Calculated properties

r²SCAN predicts that VS2 in Pa-3 (on the lattice of MnS2) has a lowest optical-branch frequency at the BZ center (negative for an imaginary mode) of 163.0 1/cm.
HSE predicts that Sc$_3$RhS$_6$ in #148 has an atomic volume of 19.7 A^3/atom.